At the r2SCAN+rVV10 level, FeBi2O6 [P42/mnm, No. 136] shows a magnetization M of 0.00 μB/atom.

According to r2SCAN+rVV10, Sn7RhPb8Te16 [P1, No. 1] has a ρ_calc of 7.38 g cm⁻³, a formation energy ΔE_cp relative to the most competing phases of 79 meV/atom, an E_coh per atom of 3.30 eV atom⁻¹ and a DOS at E_F of 0.04 per eV per atom.